Simulation summary

| Compound | Symmetry | Case | Functional | Remark | Result | expt. |
|---|---|---|---|---|---|---|
| Hg₂SnSiP₄ | I-4, No. 82 | (100) face | r2SCAN+rVV10 | - | surface energy γ 0.84 J/m² | - |
| rock salt tin monotelluride | Fm-3m, No. 225 | - | r2SCAN+rVV10 | - | D_calc 6.45 g/cc; cohesive energy (E_coh) 3.27 eV per atom; DOS(E_F) 0.002 per eV per atom | density = 6.15 g/cm³ (solid at the melting point), cohesive energy = 568 kJ/mol, or 2.94 eV per atom (heats of formation) |
| ordered Hg₀.₇₅Cd₀.₂₅Te | P-43m, No. 215 | - | r2SCAN+rVV10 | - | lowest antisite pair formation energy -0.01 eV | - |
| Er4O4S3 | Amm2 | - | DD-r2SCANH | 4f levels left out | offset of the lowest direct gap above the band gap computed with DD-r²SCANH 0.00 eV | - |
| MgGaO(BO3) | Pnma | neutral O vacancy | DFT (r2SCAN) | - | net magnetic moment of the vacancy supercell relative to the pristine supercell 0.00 μ_B | - |
| Zn₃Al₂Te₆ | C2, No. 5 | (21-1) face | r2SCAN+rVV10 | - | surface energy γ 0.51 J/m² | - |
| Ca₇SnTa₁₂O₃₈ | P1, No. 1 | non-spin-polarized | r2SCANh | - | D_calc 6.59 g/cc | - |
| Dy2Ni2Tl | Cmmm | - | DFT (r2SCAN) | - | E_f -0.50 eV per atom | - |
| foordite (tin niobate) | - | (100) face, against: water | HSE06, as a correction to r2SCAN+rVV10 | - | HSE06-calculated ionization energy (IE) 5.47 eV; E_vac − E_C (HSE06) 3.02 eV | - |
| Au₄ZnIn₂Sn₃ | P3m1, No. 156 | - | DFT (r2SCAN) | - | volume 22.7 Å^3/atom | - |
| Cr2B | I4/mcm | dilute Ta solute | DFT (r2SCAN) | - | solution energy of Ta 0.31 eV; Ta solution enthalpy at saturation 1.34 eV; Ta-induced volume change per dopant atom 7.4 Å³ | - |
| BaSb₂O(BO₃)₂ | P6₃/m, No. 176 | - | r2SCAN+rVV10 | - | calculated band gap 3.10 eV | - |
| lanthanum orthoborate | Pnma, No. 62 | - | the study of doping limits (r2SCAN, against HSE06's band edges) | - | n-type pinning energy below the CBM 1.23 eV | - |
| La3SbO7 | Cmcm | - | hybrid DFT (HSE06) | - | calculated E_g^dir 5.05 eV; calculated E_g^SOC 4.71 eV; D_calc 6.56 g/cc; energy above the convex hull of competing phases -60 meV per atom | - |
| Nb5Ni4P4 | I4/m | - | DFT (r2SCAN) | - | E_f -0.93 eV per atom | - |
| N₃SeS₄Cl₅ | P2₁/c, No. 14 | - | r2SCAN+rVV10 | - | STH level depth 1.77 eV; energy gain upon hole self-trapping 0.393 eV | - |
| SrSi₆N₈ | Imm2, No. 44 | - | DFT (r2SCAN) | - | D_calc 3.47 g/cc; energy above the convex hull of competing phases -4 meV per atom; cohesive energy (E_coh) 5.84 eV per atom | - |
| Ag2SnTe2S | Cmc21 | interstitial Pd | r2SCAN+rVV10, against HSE06's band edges | - | donor transition level below the conduction band minimum 0.49 eV; depth ΔE of the deepest defect level from the closer of E_c and E_v 0.10 eV | - |
| anhydrite (calcium sulphate) | Cmcm, No. 63 | - | hybrid DFT (HSE06) | - | calculated E_g^dir 8.70 eV | - |
| gamma-YDS | P2₁/c, No. 14 | - | r2SCAN, of the electrons alone, at long wavelengths | - | index of refraction (n) 1.757; Δn 0.055 | Y2Si2O7 (phase not stated): refractive index = 1.731 (at 589 nm, least principal value) |
| Zn₃BeTe₄ | I-42m, No. 121 | - | G0W0 with spin-orbit coupling | - | calculated band gap 2.82 eV | - |
| CoCu | R-3m, No. 166 | (10-14) face | DFT (r2SCAN) | - | E_vac − E_F 4.99 eV | - |
| BaCu3Sb2 | C2/m | (201) surface | DFT (r2SCAN) | - | surface energy γ 0.57 J/m² | - |
| NdRh₃B₂ | P6/mmm, No. 191 | - | r2SCAN+rVV10 | - | bulk modulus K 222 GPa | - |
| Ti₄N₅ | I4/m, No. 87 | - | DFT (PBEsol) | - | E_f -1.65 eV per atom | - |
| ZrNbGa | I4/mmm, No. 139 | - | DFT (r2SCAN) | - | crystal elongation from the Wulff construction 1; equilibrium morphology flatness 1.196; percentage of total facet area from the dominant form in the equilibrium morphology 40 %; average surface energy of the equilibrium crystal shape 2.00 J/m²; energy of formation for a particle 5 nanometres in size -0.209 eV per atom; equilibrium crystal shape (ECS) sphericity Ψ 0.93 | - |
| thorium titanate | C2/m, No. 12 | - | HSE06 with spin-orbit coupling | - | HSE06 direct–fundamental gap difference including SOC 0.23 eV; spin–orbit lowering of the HSE06 gap E_g 0.07 eV | - |
| HgIn₂Se₃ | C2/m, No. 12 | - | r2SCAN+rVV10 | - | D_calc 5.91 g/cc; energy above the convex hull of competing phases 56 meV per atom; cohesive energy (E_coh) 2.86 eV per atom | - |
| neodymium sulfoiodide | R-3m, No. 166 | H in an interstitial position | r2SCAN+rVV10, against HSE06's band edges | 4f levels left out | depth ΔE of the deepest defect level from the closer of E_c and E_v 1.63 eV; donor transition level below the conduction band minimum 1.63 eV; acceptor ionization energy 1.65 eV; formation energy of interstitial H⁺ with the Fermi level at the valence band maximum 0.11 eV | - |
| Ce₅Hf₂O₁₂ | C2/m, No. 12 | - | hybrid DFT (HSE06) | - | calculated E_g^dir 0.25 eV | - |
| Al2Si2O7 | C2/c | - | hybrid DFT (HSE06) | - | E_f -3.02 eV per atom | Al2Si2O7 (metakaolinite): formation enthalpy = -792.7 kcal/mol (298 K) |
| Sm2NiMnO6 | P21/c | - | DFT (r2SCAN) | - | D_calc 7.61 g/cc; energy above the convex hull of competing phases -45 meV per atom | - |